First-principles data

At the DD-PBE0 on HSE06 geometries level, the (La_Hf + Y_Hf) complex in baddeleyite-type hafnia (charge -1, spin 1/2, about C1 symmetry, nucleus: Hf with 7 O at 2.03 to 2.30 Å, 4.0 Å from the atom with the most spin) (remark: this charge is never the stable one; the isotropic part lacks core polarization) shows an isotropic hyperfine coupling constant of ¹⁷⁷Hf of 7.56 MHz and a dipolar ¹⁷⁷Hf hyperfine coupling constant T (A∥ = a_iso + 2T) of 3.38 MHz.